First-principles data

- cuprite copper(I) oxide, neutral hydrogen in an interstitial position, 24-atom cell: PBEsol maximum host-atom displacement 0.144 Å
- monoclinic zirconium dioxide in P2_1/c, neutral hydrogen in an interstitial position, 24-atom cell: PBE maximum host-atom displacement 0.303 Å
- indium (In) in R-3m, neutral hydrogen in an interstitial position, 27-atom cell: r²SCAN maximum host-atom displacement 0.452 Å
- ordered SnS1.5Se0.5 in Ima2, neutral tin interstitial, 24-atom cell: PBE maximum host-atom displacement 0.142 Å